triclinic C$_{10}$H$_{10}$Cl$_2$CdN$_6$O$_2$ (#2) was studied in r2SCAN+D3(BJ)-ATM (remark: doubtful), where its mean electron mass equals 4.28 m_e.

hexagonal Zr$_3$IrPdIn$_3$ (#174) was studied in r²SCAN, where its volume equals 20.4 Å³/atom.